Simulation summary

Task: estimate the PET-OMat-S (machine-learned potential) result for L12 Pd3Fe (Pm-3m).
Answer: lowest ω_opt(Γ) (< 0 if imaginary) 128.9 cm-1

Task: estimate the LDA result for CsBa2PI2 (P-6m2).
Answer: lowest ω_opt(Γ) (< 0 if imaginary) 39.21 cm-1